Within r2SCAN+U+rVV10 shifted to the HSE06 gap, RbKNiBr4 (space group P21/m) is found to have a 589 nm index of refraction with vibration direction approximately normal to (100) of 1.76, a b-axis refractive index at 589 nm of 1.77 and a RI at 589 nm (9° from the c axis) of 1.81.

Within r2SCAN shifted to the HSE06 gap, rhombohedral Li3O8PtRh3 (space group R-3m) is found to have a refractive index at 589 nm (E ⊥ c) of 2.63 and a real part of the refractive index for E ∥ c at 589 nm of 2.24.

monoclinic K2O2Se2U (space group C2/m) was studied in r2SCAN shifted to the HSE06 gap, where its refractive index at 589 nm for light polarized at 21° to a equals 2.00, its RI at 589 nm (10° from the c axis) equals 2.53 and its b-axis refractive index at 589 nm equals 2.96.

orthorhombic AgI3K2 (space group Pnma) was studied in r2SCAN+rVV10 shifted to the HSE06 gap, where its refractive index along the a axis at 589 nm equals 1.96, its b-axis refractive index at 589 nm equals 1.97 and its real part of the refractive index for E ∥ c at 589 nm equals 1.95.

Within r2SCAN shifted to the HSE06 gap, CaZrTeO6 (space group P-31c) is found to have a refractive index at 589 nm (E ⊥ c) of 1.93 and a real part of the refractive index for E ∥ c at 589 nm of 1.81.

tetragonal Cl8Mn2PbSr (space group I-4m2) was studied in r2SCAN+U+rVV10 shifted to the HSE06 gap, where its refractive index at 589 nm (E ⊥ c) equals 1.81 and its real part of the refractive index for E ∥ c at 589 nm equals 1.84.

Within r2SCAN shifted to the HSE06 gap, orthorhombic AcCe2NpO8 (space group Pmmm) is found to have a refractive index along the a axis at 589 nm of 2.27, a b-axis refractive index at 589 nm of 2.39 and a real part of the refractive index for E ∥ c at 589 nm of 2.48.

Within r2SCAN+rVV10 shifted to the HSE06 gap, triclinic I2PuSe2 (space group P-1) is found to have a refractive index at 589 nm in a direction 12° from the b axis of 2.19, a refractive index at 589 nm for light polarized at 26° to a of 2.19 and a RI at 589 nm (26° from the c axis) of 2.58.